Simulation summary

MoAg (Cmmm), ε_[001] = -1%, uniaxial; rSCAN; D(E) averaged from about 0.2 eV below to about 0.2 eV above EF: 0.710 states/eV per atom; average vF: 5.744 10⁵ m/s
ZrSeTe (P6_3mc); rVV10 (remark: doubtful); D(E) averaged from about 0.2 eV below to about 0.2 eV above EF: 0.166 states/eV per atom
dicobalt silicide (P6_3/mmc), pressure: 8 GPa; AM05; D(E) averaged from about 0.2 eV below to about 0.2 eV above EF: 0.867 states/eV per atom
Mo4Re (C2/m), -1% (001) biaxial strain; DFT (PBEsol); D(E) averaged from about 0.2 eV below to about 0.2 eV above EF: 0.810 states/eV per atom; average in-plane stress (tensile positive): -4.849 GPa
ordered Ba0.5Sr0.5Pd2As2 (C2/m); DFT (PBEsol); D(E) averaged from about 0.2 eV below to about 0.2 eV above EF: 0.442 states/eV per atom
Fe3PtSeTe3 (P3m1); revTPSS (remark: doubtful); D(E) averaged from about 0.2 eV below to about 0.2 eV above EF: 0.881 states/eV per atom
TaNb3AsP3 (Pmm2), -1.5% uniaxial strain along [100]; AM05 (remark: doubtful); D(E) averaged from about 0.2 eV below to about 0.2 eV above EF: 0.129 states/eV per atom
Zn2SnS2Se (Imm2); DFT (PBE); D(E) averaged from about 0.2 eV below to about 0.2 eV above EF: 0.202 states/eV per atom
FeNi3B2 (Fmm2), ε_[010] = +2%, uniaxial; AM05 (remark: not the ground state); D(E) averaged from about 0.2 eV below to about 0.2 eV above EF: 0.804 states/eV per atom; spin polarization near the Fermi level: -28.66 %; largest atomic spin magnetic moment: 1.813 μB
La2RuAlO6 (R-3), ε_[0001] = -1.5%, uniaxial; DFT (PBEsol); D(E) averaged from about 0.2 eV below to about 0.2 eV above EF: 0.445 states/eV per atom; spin polarization near the Fermi level: -89.09 %; largest atomic spin magnetic moment: 0.545 μB; strain-induced change in total energy: 1.540 meV atom⁻¹; uniaxial tensile stress (negative in compression): -2.841 GPa
ordered Hf0.8Zr0.2C (R-3m), +2% (0001) biaxial strain, out-of-plane dimension fixed; DFT (PBEsol); D(E) averaged from about 0.2 eV below to about 0.2 eV above EF: 0.148 states/eV per atom
WCrSi4 (Cmmm), +0.8% (001) biaxial strain; r2SCAN meta-GGA; D(E) averaged from about 0.2 eV below to about 0.2 eV above EF: 0.076 states/eV per atom
NaCl-type neodymium monosulfide, ε_[001] = -1.2%, uniaxial; DFT (PBEsol); D(E) averaged from about 0.2 eV below to about 0.2 eV above EF: 1.067 states/eV per atom; average vF: 2.073 10⁵ m/s; spin polarization near the Fermi level: 79.16 %; largest atomic spin magnetic moment: 3.790 μB
W5Mo2 (I4/mmm), +2.4% biaxial strain in the (001) plane; DFT (PBEsol); D(E) averaged from about 0.2 eV below to about 0.2 eV above EF: 0.541 states/eV per atom; strain-induced change in total energy: 32.34 meV atom⁻¹; average in-plane stress (tensile positive): 13.24 GPa
NbCu (R-3m); r2SCAN meta-GGA; D(E) averaged from about 0.2 eV below to about 0.2 eV above EF: 0.829 states/eV per atom; average vF: 5.652 10⁵ m/s
NbGeO4 (Cmmm); r2SCAN meta-GGA; D(E) averaged from about 0.2 eV below to about 0.2 eV above EF: 0.223 states/eV per atom
FeNiB2 (Pmn21), +6.75% shear strain between [001] and [010]; DFT (PBE) (remark: doubtful); D(E) averaged from about 0.2 eV below to about 0.2 eV above EF: 0.404 states/eV per atom
ZrTiGe2 (P-6m2), started as P3m1; DFT-LDA; D(E) averaged from about 0.2 eV below to about 0.2 eV above EF: 0.213 states/eV per atom; total energy with respect to the P-6m2 structure: 0.40 meV atom⁻¹
Ca3Hg3As2P (P-6); PBE+SOC; D(E) averaged from about 0.2 eV below to about 0.2 eV above EF: 0.391 states/eV per atom
KGaSSe (P3m1); optB88-vdW; D(E) averaged from about 0.2 eV below to about 0.2 eV above EF: 0.724 states/eV per atom
antiperovskite YPd3B; DFT (PBEsol); D(E) averaged from about 0.2 eV below to about 0.2 eV above EF: 0.618 states/eV per atom
NbRuCoAl (P4mm), ε_[001] = +2%, uniaxial; r2SCAN meta-GGA; D(E) averaged from about 0.2 eV below to about 0.2 eV above EF: 0.763 states/eV per atom; average vF: 2.840 10⁵ m/s; strain-induced change in total energy: 4.846 meV atom⁻¹; uniaxial tensile stress (negative in compression): 5.223 GPa
ordered Hf0.25Ti0.75N (Cmmm), sheared by +2.25% between the [100] and [010] axes; r2SCAN meta-GGA; D(E) averaged from about 0.2 eV below to about 0.2 eV above EF: 0.406 states/eV per atom; strain-induced change in total energy: 2.657 meV atom⁻¹; shearing stress: 3.698 GPa
ruthenium(III) oxide (R-3c); DFT (PBEsol); D(E) averaged from about 0.2 eV below to about 0.2 eV above EF: 0.661 states/eV per atom
PdPb2 (I4/mcm), +1% (001) biaxial strain, out-of-plane dimension fixed; DFT (PBEsol); D(E) averaged from about 0.2 eV below to about 0.2 eV above EF: 0.491 states/eV per atom; strain-induced change in total energy: 2.364 meV atom⁻¹; average in-plane stress (tensile positive): 1.727 GPa
MoVS4 (P-6m2); DFT-LDA; D(E) averaged from about 0.2 eV below to about 0.2 eV above EF: 0.513 states/eV per atom; largest atomic spin magnetic moment: 0.000 μB; spin polarization near the Fermi level: -20.57 %
Au3AgSn4 (R3); r2SCAN meta-GGA; D(E) averaged from about 0.2 eV below to about 0.2 eV above EF: 0.437 states/eV per atom
Co2NiSi6 (P-3m1), -1% (0001) biaxial strain; DFT (PBEsol); D(E) averaged from about 0.2 eV below to about 0.2 eV above EF: 0.214 states/eV per atom; strain-induced change in total energy: 3.177 meV atom⁻¹; average in-plane stress (tensile positive): -4.188 GPa
TaWO4 (P-6m2), -0.75% (0001) biaxial strain; r2SCAN+SOC; D(E) averaged from about 0.2 eV below to about 0.2 eV above EF: 0.475 states/eV per atom
Ge2Bi2O5 (P-3m1); PW91; D(E) averaged from about 0.2 eV below to about 0.2 eV above EF: 0.084 states/eV per atom
RuIrO4 (Cmmm), -2.4% biaxial strain in the (010) plane, other dimensions held; DFT-LDA; D(E) averaged from about 0.2 eV below to about 0.2 eV above EF: 0.427 states/eV per atom; strain-induced change in total energy: 34.36 meV atom⁻¹; average in-plane stress (tensile positive): -24.08 GPa
rock-salt lanthanum monosulfide; DFT (PBEsol); D(E) averaged from about 0.2 eV below to about 0.2 eV above EF: 0.531 states/eV per atom; average vF: 7.451 10⁵ m/s; orientationally averaged unscreened plasma frequency: 5.970 eV; orientation-averaged ρλ product: 10.95 10⁻¹⁶ Ω m²